Simulation summary

Compound; Symmetry; Case; Theory; Remark; Result
copper; Fm-3m; pair of substitutional Al and Si atoms on the Cu sublattice, 108-site supercell, pair separation 3.61 Å, lattice-site separation 3.57 Å, 4 common host neighbors; PBEsol on rescaled r²SCAN geometries; "the same calculation in r2SCAN missed its lab check on indium's pairs in Cu and Ag; may not be converged with the k-mesh"; binding energy (positive for attraction) -0.020 eV
one Rh atom on free-standing pristine monolayer GaS; -; -; rev-vdW-DF2 on r²SCAN+rVV10 geometries; the same calculation in r2SCAN+rVV10 missed its lab check; E_b at the lowest-energy site, relative to the free atom (positive = bound) 4.94 eV
lone Mo atom on a substrate-free pristine 1H-MoTe2 single layer; -; -; RPBE on r²SCAN+rVV10 geometries; the same calculation in r2SCAN+rVV10 missed its lab check; "E_b at the lowest-energy site, relative to the free atom (positive = bound) 3.27 eV; saddle-point energy for permeation relative to the free atom 0.37 eV"
aluminum; Fm-3m; substitutional-interstitial Mo-O pair (Mo on the Al site), supercell of 108 sites, pair distance 3.44 Å, 2 shared host neighbours, O with 4 neighbouring Al; RPBE on rescaled r²SCAN geometries; "not checked against measurements; takes r2SCAN's k-mesh correction, which is too large for this functional; may not be converged with the k-mesh"; binding energy (positive for attraction) 0.028 eV
one Cu atom on free-standing graphene with a hexavacancy (one ring removed); -; -; HSE06+rVV10 on r²SCAN+rVV10 geometries; the same calculation in r2SCAN+rVV10 missed its lab check; "E_b at the lowest-energy site, relative to the free atom (positive = bound) 4.64 eV; energy of the most strongly bound site measured from the adatom state on the pristine sheet -4.38 eV"
Pd adatom on freestanding pristine 1H-MoS2 monolayer, biaxially stretched by 6%; -; -; HSE06+rVV10 on r²SCAN+rVV10 geometries; the same calculation in r2SCAN+rVV10 missed its lab check; "E_b at the lowest-energy site, relative to the free atom (positive = bound) 2.49 eV; saddle-point energy for permeation relative to the free atom -0.53 eV"
one scandium atom on an unsupported, defect-free monolayer of 1T-TiS2; -; -; RPBE on r²SCAN+rVV10 geometries; the same calculation in r2SCAN+rVV10 missed its lab check; "E_b at the lowest-energy site, relative to the free atom (positive = bound) 5.55 eV; saddle-point energy for permeation relative to the free atom -3.02 eV"
single Au adatom on free-standing monolayer h-BN with one B monovacancy under 2% biaxial tensile strain; -; -; rev-vdW-DF2 on r²SCAN+rVV10 geometries; the same calculation in r2SCAN+rVV10 missed its lab check; "E_b at the lowest-energy site, relative to the free atom (positive = bound) 3.93 eV; saddle-point energy for permeation relative to the free atom -3.28 eV; energy of the most strongly bound site measured from the adatom state on the pristine sheet -3.53 eV; energy of the penetration transition state referenced to the adatom on the pristine sheet -2.88 eV"
one Pb atom on free-standing graphene with a trivacancy; -; -; r²SCAN+rVV10; this method missed its lab check; "E_b at the lowest-energy site, relative to the free atom (positive = bound) 3.87 eV; saddle-point energy for permeation relative to the free atom -2.37 eV; formation energy at the most stable site, referenced to bulk Pb -0.77 eV; energy of the penetration transition state referenced to bulk Pb 0.73 eV; energy of the most strongly bound site measured from the adatom state on the pristine sheet -3.40 eV; energy of the penetration transition state referenced to the adatom on the pristine sheet -1.90 eV"
one Fe atom on a free-standing 1H-MoTe2 sheet with an isolated Mo vacancy; -; -; rev-vdW-DF2 on r²SCAN+rVV10 geometries; the same calculation in r2SCAN+rVV10 missed its lab check; "E_b at the lowest-energy site, relative to the free atom (positive = bound) 7.31 eV; energy of the most strongly bound site measured from the adatom state on the pristine sheet -5.83 eV"
one Bi atom on free-standing monolayer 1H-WS2 with two S vacancies, one in each face and as close as they can be; -; -; rev-vdW-DF2 on r²SCAN+rVV10 geometries; "the same calculation in r2SCAN+rVV10 missed its lab check; a lower state that displaces an atom of the sheet isn't counted"; "E_b at the lowest-energy site, relative to the free atom (positive = bound) 2.46 eV; energy of the most strongly bound site measured from the adatom state on the pristine sheet -2.14 eV"
one Bi atom on free-standing monolayer 1T-TiS2 with two S vacancies, one in each face and as close as they can be; -; -; r²SCAN+rVV10; "this method missed its lab check; the empty opening is metastable"; "E_b at the lowest-energy site, relative to the free atom (positive = bound) 1.96 eV; saddle-point energy for permeation relative to the free atom -0.55 eV; formation energy at the most stable site, referenced to bulk Bi 0.58 eV; energy of the penetration transition state referenced to bulk Bi 2.00 eV; energy of the most strongly bound site measured from the adatom state on the pristine sheet -0.67 eV; energy of the penetration transition state referenced to the adatom on the pristine sheet 0.74 eV"
one Na atom on free-standing graphene with a single C vacancy, at 2% biaxial tension; -; -; RPBE on r²SCAN+rVV10 geometries; the same calculation in r2SCAN+rVV10 missed its lab check; E_b at the lowest-energy site, relative to the free atom (positive = bound) 1.71 eV
single Ga adatom on suspended graphene containing a H-passivated divacancy, one H on each of its 4 edge atoms; -; -; rev-vdW-DF2 on r²SCAN+rVV10 geometries; the same calculation in r2SCAN+rVV10 missed its lab check; "E_b at the lowest-energy site, relative to the free atom (positive = bound) 1.15 eV; saddle-point energy for permeation relative to the free atom 0.83 eV; energy of the most strongly bound site measured from the adatom state on the pristine sheet -0.13 eV; energy of the penetration transition state referenced to the adatom on the pristine sheet 1.85 eV"
single Cu atom on a pristine 2D InSe sheet, one monolayer thick and freestanding; -; -; HSE06+rVV10 on r²SCAN+rVV10 geometries; the same calculation in r2SCAN+rVV10 missed its lab check; E_b at the lowest-energy site, relative to the free atom (positive = bound) 1.62 eV
one Co atom on a free-standing 1H-MoSe2 sheet missing one complete MoSe_6 trigonal prism; -; -; HSE06+rVV10 on r²SCAN+rVV10 geometries; "the same calculation in r2SCAN+rVV10 missed its lab check; includes a lasting relaxation of the sheet; the empty opening is metastable"; "E_b at the lowest-energy site, relative to the free atom (positive = bound) 4.59 eV; energy of the most strongly bound site measured from the adatom state on the pristine sheet -3.47 eV"